Computed values

At the r²SCAN level, Pb2CdOsO6 in P2_1/c shows a mean atoms-in-molecules (AIM) charge on Pb of 1.47 e, a mean atoms-in-molecules (AIM) charge on Cd of 1.36 e, a mean atoms-in-molecules (AIM) charge on Os of 2.47 e and a mean atoms-in-molecules (AIM) charge on O of -1.13 e.
At the r²SCAN level, Ca4ZrPd5 in P4/mmm shows a mean atoms-in-molecules (AIM) charge on Ca of 1.33 e, a mean atoms-in-molecules (AIM) charge on Zr of 1.65 e and a mean atoms-in-molecules (AIM) charge on Pd of -1.40 e.